Computed values

* Ti2Li6O7 (P-1): r2SCAN shifted to the HSE06 gap photon energy hν at the 1 per micron onset of direct absorption 5.08 eV, calculated E_onset − Eg 0.19 eV, photon energy hν at the 10 per micron onset of direct absorption 5.22 eV, direct contribution to the absorption coefficient at 589 nm 0.00 per μm, ideal solar cell efficiency for a 0.5 μm thick absorber with direct absorption only 0.0 %
* Sn3AuAg (C2/c): DFT (r2SCAN) calculated electronic band gap 0.00 eV
* Zn16NiZr2 (R3m): DFT (r2SCAN) R at λ = 450 nm 51 %, R at λ = 550 nm 49 %, R at λ = 633 nm 54 %, R at λ = 650 nm 54 %
* In4ScI7 (C2/m): r2SCAN+rVV10 E_form -0.77 eV/atom
* KRb3Cs2F6 (C2/m): DFT (r2SCAN) mh* (∥ b) 2.3 m_e, hole effective mass at 2° from the c axis 2.5 m_e, effective hole mass along a direction tilted 2° from the normal to the b–c plane 17 m_e
* Pa2Cs3Se5F2 (I4/mmm): r2SCAN+rVV10 average Bader volume of Cs 39.5 Å^3, average Bader volume of Pa 20.0 Å^3, average Bader volume of Se 38.3 Å^3, average Bader volume of F 19.1 Å^3
* InCoHf (Cmcm): DFT (r2SCAN) Hf 5d projected DOS at the Fermi level (states/eV per Hf atom) 0.33, Co 3d projected DOS at the Fermi level (states/eV per Co atom) 0.32, In 5s projected DOS at the Fermi level (states/eV per In atom) 0.057, In 5p projected DOS at the Fermi level (states/eV per In atom) 0.28
* NiZnHgF6 (P-31c): r2SCAN+U avg. Bader charge (Hg) 1.39 e, avg. Bader charge (Zn) 1.52 e, avg. Bader charge (Ni) 1.49 e, avg. Bader charge (F) -0.73 e
* Al2ZnPd4Ca (R-3m): DFT (r2SCAN) magnitude of e²qQ/h at the Zn site 4.02 MHz, highest nuclear quadrupole resonance frequency of zinc 1.21 MHz, main component Vzz of the EFG tensor at Al 2.18 ×10²¹ V/m², Al-site field-gradient asymmetry parameter 0.00, magnitude of e²qQ/h at the Al site 7.74 MHz, highest nuclear quadrupole resonance frequency of aluminum 2.32 MHz
* PtPd2Ni9 (P4/mmm): DFT (r2SCAN) shortest Ni–Ni distance 2.55 Å, nearest-neighbour Ni–Pd distance 2.55 Å, nearest-neighbour Ni–Pt distance 2.56 Å
* AgAsSeO6 (P312): DFT (r2SCAN) m* of holes parallel to the (001) plane 1.9 m_e, hole effective mass along the c axis 1.1 m_e
* Rb2NiVS4 (Fddd): r2SCAN+rVV10 nearest-neighbour V–S distance 2.17 Å, nearest-neighbour Ni–S distance 2.23 Å, nearest-neighbour Rb–S distance 3.38 Å